First-principles data

Calculations on Zn3Ni4Mn [P4/mmm, tetragonal] with r2SCAN yield an elastic shear modulus of 58 GPa and a tensile modulus of 157 GPa.
Calculations on V3Ti3Ge5 [C2/m, monoclinic] with r2SCAN yield an elastic shear modulus of 109 GPa and a tensile modulus of 264 GPa.
With PBEsol, we obtain for pyrite-type rhodium ditelluride an elastic shear modulus of 57 GPa and a tensile modulus of 146 GPa.
Calculations on BiCdNi [F-43m, cubic] with r2SCAN yield an elastic shear modulus of 33 GPa and a tensile modulus of 87 GPa.
Calculations on Ca7Tl3N2 [Cmmm] with r2SCAN yield an elastic shear modulus of 33 GPa and a tensile modulus of 80 GPa.
Calculations on Sc2Zr3N4 [C2/m] with r2SCAN+rVV10 yield an elastic shear modulus of 134 GPa and a tensile modulus of 329 GPa.
With PBEsol, we obtain for RhPd2 [P-3m1] an elastic shear modulus of 86 GPa and a tensile modulus of 230 GPa.
With r2SCAN+rVV10, we obtain for LuEr7Na24Br48 [P-1, triclinic] an elastic shear modulus of 11 GPa and a tensile modulus of 27 GPa.
With r2SCAN, we obtain for Cs2K5Au3 [Cmc21] an elastic shear modulus of 3 GPa and a tensile modulus of 8 GPa.
Calculations on Cd2Ag3Ba [Cmmm, orthorhombic] with r2SCAN yield an elastic shear modulus of 21 GPa and a tensile modulus of 55 GPa.
Calculations on RhCaGe [P4/nmm, tetragonal] with r2SCAN yield an elastic shear modulus of 47 GPa and a tensile modulus of 116 GPa.
With r2SCAN, we obtain for Zn3MgSe4 [I-42m, tetragonal] an elastic shear modulus of 26 GPa and a tensile modulus of 68 GPa.
Calculations on Y2TeSe2 [Immm, orthorhombic] with r2SCAN+rVV10 yield an elastic shear modulus of 24 GPa and a tensile modulus of 61 GPa.
Calculations on TiMnFe4 [F-43m] with r2SCAN yield an elastic shear modulus of 86 GPa and a tensile modulus of 218 GPa.
Calculations on orthorhombic perovskite scandium chromite with r2SCAN yield an elastic shear modulus of 107 GPa and a tensile modulus of 276 GPa.
Calculations on Al4Fe3Mn [P4/mmm, tetragonal] with r2SCAN yield an elastic shear modulus of 72 GPa and a tensile modulus of 181 GPa.